Simulation summary

Ag3K3Sb2 [R-3m, No. 166]
functional: r2SCAN
ΔHf: -0.4 eV per atom

AuCl2K [R-3m, No. 166]
functional: PET-OMat-S (machine-learned potential)
ΔHf: -1.3 eV per atom

ordered Hf0.25Ti0.75O2 [C222, No. 21]
functional: r2SCAN
ΔHf: -3.4 eV per atom

AuNbZr2 [P4/mmm, No. 123]
functional: r2SCAN
ΔHf: -0.3 eV per atom

CGaMo2 [R3m, No. 160]
functional: HSE06
remark: doubtful: it includes the strain energy of another functional's geometry
ΔHf: -0.1 eV per atom

AlPd2Rh [P4/mmm, No. 123]
functional: HSE06
ΔHf: -0.6 eV per atom

Cd4S4TeZn [I-4, No. 82]
functional: MACE-MPA-0 (machine-learned potential)
ΔHf: -0.6 eV per atom

Al3AsInPSb2 [Amm2, No. 38]
functional: HSE06
ΔHf: -0.4 eV per atom